LDA predicts that monoclinic Sn2S3Se (space group Cm) (remark: doubtful: it includes the strain energy of another functional's geometry) has an energy measured from that of the Cm ordering with an unlike-pair fraction of 33% of 4.890 meV atom⁻¹.